At the r2SCAN level, Pt2Si (I4/mmm) shows a root-mean-square Fermi velocity of 11.64 10⁵ m/s, a plasma frequency along a of 6.21 eV, a plasma frequency along b of 6.21 eV and a plasma frequency along c of 9.22 eV.

According to r2SCAN, In2MoS2 (P6_3/mmc) has a root-mean-square Fermi velocity of 11.91 10⁵ m/s, a plasma frequency along a of 7.83 eV, a plasma frequency along b of 7.83 eV, a plasma frequency along c of 2.35 eV and a mean plasma frequency within the layers in r2SCAN of 7.83 eV.

At the r2SCAN level, SrNi2Ge (R-3m) shows a root-mean-square Fermi velocity of 6.29 10⁵ m/s and a ratio of the middle to the lowest plasma frequency of 3.8.

According to r2SCAN, Ta4GeSi7 (P3_212) has a root-mean-square Fermi velocity of 4.14 10⁵ m/s, a plasma frequency along a of 2.84 eV, a plasma frequency along b of 2.84 eV and a plasma frequency along c of 3.62 eV.

According to r2SCAN, HfZn2In (P4/mmm) has a root-mean-square Fermi velocity of 7.73 10⁵ m/s, a plasma frequency along a of 5.01 eV, a plasma frequency along b of 5.01 eV and a plasma frequency along c of 5.47 eV.

According to r2SCAN, V2SnC MAX phase (P63/mmc) has a root-mean-square Fermi velocity of 4.53 10⁵ m/s.

At the r2SCAN level, Ta2O3F3 (C2/c) shows a root-mean-square Fermi velocity of 4.30 10⁵ m/s.

At the r2SCAN level, Sc3ZrN4 (Cmmm) shows a root-mean-square Fermi velocity of 8.61 10⁵ m/s, a plasma frequency along a of 5.12 eV, a plasma frequency along b of 4.91 eV and a plasma frequency along c of 5.14 eV.

At the r2SCAN level, Mo2Pt (Cmcm) shows a root-mean-square Fermi velocity of 4.04 10⁵ m/s, a plasma frequency along a of 4.90 eV, a plasma frequency along b of 4.19 eV and a plasma frequency along c of 4.52 eV.

According to r2SCAN, Sn5Sb6 (Cmmm) has a root-mean-square Fermi velocity of 11.50 10⁵ m/s, a plasma frequency along a of 7.15 eV, a plasma frequency along b of 6.86 eV and a plasma frequency along c of 9.17 eV.

According to r2SCAN, NbW3 (Fm-3m) has a root-mean-square Fermi velocity of 8.28 10⁵ m/s, a plasma frequency along a of 6.99 eV, a plasma frequency along b of 6.99 eV and a plasma frequency along c of 6.99 eV.

At the r2SCAN level, Au5CdSi (Cmcm) shows a root-mean-square Fermi velocity of 8.07 10⁵ m/s, a plasma frequency along a of 5.56 eV, a plasma frequency along b of 5.00 eV and a plasma frequency along c of 4.88 eV.

According to r2SCAN, ScB3 (P6/mmm) has a root-mean-square Fermi velocity of 3.85 10⁵ m/s, a plasma frequency along a of 3.48 eV, a plasma frequency along b of 3.48 eV and a plasma frequency along c of 2.81 eV.

At the r2SCAN level, Be2Si (Fm-3m) shows a root-mean-square Fermi velocity of 6.24 10⁵ m/s.

According to r2SCAN, CoTiSe (R3m) has a root-mean-square Fermi velocity of 1.64 10⁵ m/s, a plasma frequency along a of 0.94 eV, a plasma frequency along b of 0.94 eV and a plasma frequency along c of 1.33 eV.

At the r2SCAN level, Sc3V5N (P4/mmm) shows a root-mean-square Fermi velocity of 1.78 10⁵ m/s, a plasma frequency along a of 2.40 eV, a plasma frequency along b of 2.40 eV and a plasma frequency along c of 1.46 eV.

At the r2SCAN level, Cu3AsS2 (Imm2) shows a root-mean-square Fermi velocity of 3.90 10⁵ m/s, a plasma frequency along a of 4.88 eV, a plasma frequency along b of 3.36 eV and a plasma frequency along c of 3.54 eV.

According to r2SCAN, BiTe2 (P-3m1) has a root-mean-square Fermi velocity of 10.36 10⁵ m/s, a plasma frequency along a of 6.95 eV, a plasma frequency along b of 6.95 eV and a plasma frequency along c of 8.16 eV.

At the r2SCAN level, SrHg4Cd (P-6) shows a root-mean-square Fermi velocity of 7.26 10⁵ m/s, a plasma frequency along a of 3.58 eV, a plasma frequency along b of 3.58 eV and a plasma frequency along c of 5.57 eV.

At the r2SCAN level, YScPo2 (P-3m1) shows a root-mean-square Fermi velocity of 3.80 10⁵ m/s, a plasma frequency along a of 2.23 eV, a plasma frequency along b of 2.23 eV and a plasma frequency along c of 3.68 eV.

According to r2SCAN, TiTaC2 (P6_3/mmc) has a root-mean-square Fermi velocity of 3.86 10⁵ m/s, a plasma frequency along a of 3.50 eV, a plasma frequency along b of 3.50 eV and a plasma frequency along c of 5.08 eV.

At the r2SCAN level, Zn4Si (R-3m) shows a root-mean-square Fermi velocity of 13.53 10⁵ m/s, a plasma frequency along a of 8.98 eV, a plasma frequency along b of 8.98 eV and a plasma frequency along c of 10.15 eV.

At the r2SCAN level, Ti3Pd2CdO (Fd-3m) shows a root-mean-square Fermi velocity of 2.05 10⁵ m/s, a plasma frequency along a of 2.02 eV, a plasma frequency along b of 2.02 eV and a plasma frequency along c of 2.02 eV.

At the r2SCAN level, AlB2-type LuB2 shows a root-mean-square Fermi velocity of 7.45 10⁵ m/s, a plasma frequency along a of 5.93 eV, a plasma frequency along b of 5.93 eV and a plasma frequency along c of 5.67 eV.

At the r2SCAN level, 1T-PtTe2 shows a root-mean-square Fermi velocity of 6.56 10⁵ m/s.

According to r2SCAN, Cu3Zn2Ga (P-3m1) has a root-mean-square Fermi velocity of 13.73 10⁵ m/s, a plasma frequency along a of 8.86 eV, a plasma frequency along b of 8.86 eV and a plasma frequency along c of 8.27 eV.

According to r2SCAN, TiIn2 (P6/mmm) has a root-mean-square Fermi velocity of 4.66 10⁵ m/s, a plasma frequency along a of 3.71 eV, a plasma frequency along b of 3.71 eV and a plasma frequency along c of 4.85 eV.

According to r2SCAN, Ta2WRe (P4/nmm) has a root-mean-square Fermi velocity of 8.36 10⁵ m/s.

According to r2SCAN, Au3Hg (Pm-3m) has a root-mean-square Fermi velocity of 12.79 10⁵ m/s, a plasma frequency along a of 8.30 eV, a plasma frequency along b of 8.30 eV and a plasma frequency along c of 8.30 eV.

According to r2SCAN, Ca2Ta2O6F (Fd-3m) has a root-mean-square Fermi velocity of 1.01 10⁵ m/s, a plasma frequency along a of 0.50 eV, a plasma frequency along b of 0.50 eV and a plasma frequency along c of 0.50 eV.

At the r2SCAN level, LiAl3H (P4/nmm) shows a root-mean-square Fermi velocity of 12.07 10⁵ m/s, a plasma frequency along a of 9.92 eV, a plasma frequency along b of 9.92 eV and a plasma frequency along c of 2.07 eV.

According to r2SCAN, Hf2ReB2 (P4/mbm) has a root-mean-square Fermi velocity of 6.01 10⁵ m/s, a plasma frequency along a of 3.00 eV, a plasma frequency along b of 3.00 eV and a plasma frequency along c of 5.41 eV.